DFT results

| Compound | Space group | Theory | Remark | Result |
|---|---|---|---|---|
| cubic CoSc₃N | Pm3̄m | PET-OMat-S (machine-learned potential) | - | polycrystalline P-wave velocity 6.367 km s⁻¹; polycrystalline shear wave velocity 3.441 km s⁻¹; Debye temperature Θ_D from the average sound velocity 450.1 K |
| monoclinic Na₃Li₅S₄ | Pm | PBEsol | doubtful | directionally averaged hole effective mass (harmonic mean) 1.107 mₑ |